rev-vdW-DF2//r²SCAN+rVV10 run on SiH4 on wurtzite ZnO(0001) hydroxylated with 5.6 bridging OH per square nanometre, coverage 0.92 per nm², reacted: split into SiH3 (on O) and H (on Zn), 1 Si-H bond opened (remark: not checked against measurements; the slab has an unscreened polarization field; other products may be lower) finished: reactive adsorption energy from the gas (negative if exothermic) = -1.28 eV
RPBE run on B2H6 on clean Ta(110), coverage 0.81 per nm², reacted: split into 2 × BH2 (on Ta) and 2 × H (on Ta), 4 B-H bonds opened (remark: the same calculation in r2SCAN+rVV10 missed its lab check) finished: reactive adsorption energy from the gas (negative if exothermic) = -3.80 eV
r²SCAN+rVV10 run on SiH4/m-HfO2(-111) (clean surface), coverage 0.76 per nm², reacted: split into SiH3 (on O) and H (on Hf), 1 Si-H bond opened (remark: not checked against measurements; other products may be lower) finished: reactive adsorption energy from the gas (negative if exothermic) = -0.92 eV
ωB97M-V//r²SCAN+rVV10 run on hexafluoroacetylacetone (enol) adsorbed on bare rutile TiO2(110), coverage 0.87 per nm², reacted: split into C5HO2F6 (on Ti) and H (on O), 1 O-H bond opened (remark: not checked against measurements; depends on the slab's thickness; other products may be lower) finished: reactive adsorption energy from the gas (negative if exothermic) = -2.37 eV